First-principles data

AlBP2 (space group Amm2) was studied in rVV10, where its electron effective mass m* equals 0.55 mₑ.
Sr2HfTiO6 (space group Pmm2) was studied in PBE, where its electron effective mass m* equals 1.54 mₑ.
Within LDA, Zn$_{2}$MgO$_{3}$ (space group #8) (+2.4% isotropic strain within the (100) plane) is found to have an electron effective mass m* of 0.22 mₑ.
Ga$_{3}$In$_{2}$P$_{4}$As (space group #44) was studied in r2SCAN, where its electron effective mass m* equals 0.08 mₑ.